Simulation summary

## Nb₂CSe₂ (P3m1)
r2SCAN+rVV10 results
crystallographic density Dx: 6.84 g/cc
energy relative to competing phases: -48 meV per atom
cohesion energy: 6.26 eV atom⁻¹
density of states at the Fermi level: 0.03 per eV per atom

## MgNiPt₄Zn₄ (P4/m)
DFT-r2SCAN results
crystallographic density Dx: 13.41 g/cc
energy relative to competing phases: 10 meV per atom
cohesion energy: 4.11 eV atom⁻¹
density of states at the Fermi level: 0.23 per eV per atom